Calculated properties

Within r²SCAN+rVV10, TaNb2Te5 in C2/m is found to have a cell volume per atom of 26 Å3/atom.

PdMnGe2 in P2_1/m, monoclinic was studied in DFT-r2SCAN, where its cell volume per atom equals 16 Å3/atom.

Within DFT-r2SCAN, Ni4Co2B in P2/c, monoclinic is found to have a cell volume per atom of 10 Å3/atom.

GaGeRuO6 in P4_2nm, tetragonal was studied in DFT-r2SCAN, where its cell volume per atom equals 10 Å3/atom.

AlB8 in P-1, triclinic was studied in DFT-r2SCAN, where its cell volume per atom equals 8 Å3/atom.

Be17V2 in R-3m, rhombohedral was studied in DFT-r2SCAN, where its cell volume per atom equals 8 Å3/atom.

Ti2VRu6Ge3 in I4/mmm was studied in DFT-PBEsol, where its cell volume per atom equals 13 Å3/atom.

Within DFT-r2SCAN, Pb3Mg4Na4 in C2/m, monoclinic is found to have a cell volume per atom of 27 Å3/atom.

Cu2TiO6Se in P-1, triclinic was studied in r²SCAN+rVV10, where its cell volume per atom equals 12 Å3/atom.

Within DFT-r2SCAN, Ga2Co2Gd in I4/mmm, tetragonal is found to have a cell volume per atom of 16 Å3/atom.

IrCo6 in R-3m, rhombohedral was studied in DFT-r2SCAN, where its cell volume per atom equals 12 Å3/atom.

Sn2GaSb in R-3m, rhombohedral was studied in r²SCAN+rVV10, where its cell volume per atom equals 25 Å3/atom.

Hf2MoMn3 in P63/mmc was studied in DFT-r2SCAN, where its cell volume per atom equals 16 Å3/atom.

MnTiSc3P5 in Pm, monoclinic was studied in r²SCAN+rVV10, where its cell volume per atom equals 17 Å3/atom.

HfCuY2O6 in C2/m, monoclinic was studied in DFT-r2SCAN, where its cell volume per atom equals 13 Å3/atom.

Within DFT-r2SCAN, TiCa3O5 in P4/mbm, tetragonal is found to have a cell volume per atom of 13 Å3/atom.

Within DFT-r2SCAN, SrSnO in P21/m is found to have a cell volume per atom of 24 Å3/atom.

Within DFT-r2SCAN, Zn2HfMg in P4/mmm, tetragonal is found to have a cell volume per atom of 17 Å3/atom.

FeMn3 in Immm, orthorhombic was studied in DFT-r2SCAN, where its cell volume per atom equals 13 Å3/atom.

Mo5O12 in R-3c was studied in r²SCAN+U, where its cell volume per atom equals 19 Å3/atom.

Within r²SCAN+rVV10, IrLaCl in P-3m1, trigonal is found to have a cell volume per atom of 27 Å3/atom.

TiTbLa2O6 in Cmc2_1, orthorhombic was studied in r²SCAN+U, where its cell volume per atom equals 15 Å3/atom.

Within DFT-r2SCAN, Bi8Mn4Mg3ScCs4 in P4_2/mmc, tetragonal is found to have a cell volume per atom of 35 Å3/atom.

RuMnO4 in I4_1md, tetragonal was studied in r²SCANh, where its cell volume per atom equals 10 Å3/atom.

Within DFT-r2SCAN, Ag2Y2CaO5 in R-3m, rhombohedral is found to have a cell volume per atom of 15 Å3/atom.

Within r²SCAN+rVV10, VMn2S4 in Pnma, orthorhombic is found to have a cell volume per atom of 19 Å3/atom.

Within r²SCAN+rVV10, Mg3K2SiAs4 in C222, orthorhombic is found to have a cell volume per atom of 25 Å3/atom.

Within DFT-r2SCAN, FeMo4W in P4/mmm, tetragonal is found to have a cell volume per atom of 15 Å3/atom.

Within DFT-r2SCAN, CdK4P2 in R-3m, rhombohedral is found to have a cell volume per atom of 36 Å3/atom.

Within DFT-r2SCAN, FeCuC in C2/m is found to have a cell volume per atom of 11 Å3/atom.

Within DFT-r2SCAN, ScTm3S6 in Ia-3, cubic is found to have a cell volume per atom of 24 Å3/atom.

Ta2O2N in P-6m2, hexagonal was studied in DFT-r2SCAN, where its cell volume per atom equals 13 Å3/atom.